MgAgP₂O₇ (C2) | r²SCAN and HSE06 | band center of the strongest IR absorption 1003 cm-1 | integrated intensity of the strongest infrared absorption band 3098 km/mol | combined IR intensity of all vibrational modes 10013 km/mol | highest polar LO phonon frequency 1246 cm-1
Sr2NCl (R-3m) | r²SCAN | band center of the strongest IR absorption 255 cm-1 | integrated intensity of the strongest infrared absorption band 1759 km/mol | combined IR intensity of all vibrational modes 2461 km/mol | highest polar LO phonon frequency 452 cm-1
cesium iodide (CsI₃) (Pnma) | r²SCAN+rVV10 and r²SCAN | band center of the strongest IR absorption 151 cm-1 | integrated intensity of the strongest infrared absorption band 61.0 km/mol | combined IR intensity of all vibrational modes 226 km/mol | highest polar LO phonon frequency 163 cm-1
indium tantalum oxide (InTaO₄) (Cmmm) | r²SCAN | band center of the strongest IR absorption 260 cm-1 | integrated intensity of the strongest infrared absorption band 2197 km/mol | combined IR intensity of all vibrational modes 7365 km/mol | highest polar LO phonon frequency 813 cm-1
potassium platinum chloride (K₂PtCl₄) (P4/mmm) | r²SCAN+rVV10 and r²SCAN | band center of the strongest IR absorption 315 cm-1 | integrated intensity of the strongest infrared absorption band 140 km/mol | combined IR intensity of all vibrational modes 441 km/mol | highest polar LO phonon frequency 326 cm-1
potassium phosphide (K₂P₃) (Fmmm) | r²SCAN+rVV10 and r²SCAN | band center of the strongest IR absorption 131 cm-1 | integrated intensity of the strongest infrared absorption band 115 km/mol | combined IR intensity of all vibrational modes 511 km/mol | highest polar LO phonon frequency 505 cm-1
orthorhombic GeS₂ (Fdd2) | r²SCAN+rVV10 and r²SCAN | band center of the strongest IR absorption 366 cm-1 | integrated intensity of the strongest infrared absorption band 165 km/mol | combined IR intensity of all vibrational modes 786 km/mol | highest polar LO phonon frequency 442 cm-1
Y3BeCrS7 (P63) | r²SCAN and HSE06 | band center of the strongest IR absorption 180 cm-1 | integrated intensity of the strongest infrared absorption band 1248 km/mol | combined IR intensity of all vibrational modes 6323 km/mol | highest polar LO phonon frequency 555 cm-1
bismuth gallium oxide (BiGaO₃) (Pmc2₁) | r²SCAN | band center of the strongest IR absorption 268 cm-1 | integrated intensity of the strongest infrared absorption band 948 km/mol | combined IR intensity of all vibrational modes 4441 km/mol | highest polar LO phonon frequency 718 cm-1
rubidium lithium lead oxide (Rb₂Li₁₄Pb₃O₁₄) (Immm) | r²SCAN | band center of the strongest IR absorption 542 cm-1 | integrated intensity of the strongest infrared absorption band 3051 km/mol | combined IR intensity of all vibrational modes 16974 km/mol | highest polar LO phonon frequency 699 cm-1
Ba3GeS5 (Pnma) | r²SCAN+rVV10 and r²SCAN | band center of the strongest IR absorption 420 cm-1 | integrated intensity of the strongest infrared absorption band 469 km/mol | combined IR intensity of all vibrational modes 3022 km/mol | highest polar LO phonon frequency 446 cm-1
Ba₂SrB₂O₆ (C2/m) | r²SCAN | band center of the strongest IR absorption 1226 cm-1 | integrated intensity of the strongest infrared absorption band 2618 km/mol | combined IR intensity of all vibrational modes 7880 km/mol | highest polar LO phonon frequency 1328 cm-1